P_{O} in B4 ZnO (spin magnetic moments of 0 and 1 μB in charge states +1 and 0, respectively) was studied in HISS + one-dimensional multiphonon theory with HSE06 coupling (remark: one charge is never the lowest (negative U); a lower electronic state was found; one vibration describes it poorly; other routes probably dominate; such values missed their lab check badly, and real capture can be far faster), where its direct multiphonon capture cross-section at 300 K (electron capture at charge +1) equals 7.3e-22 cm².
[Fe(C₂H₈N₂)₃]³⁺(aq) (octahedral, doublet, ligand bound by 6 amine N; ligand, in any protonation state: ethylenediamine) was studied in ωB97M-V/SMD//B3LYP-D4 with no outer waters, where its Wiberg bond order from Fe to the ligand's amine N equals 0.39.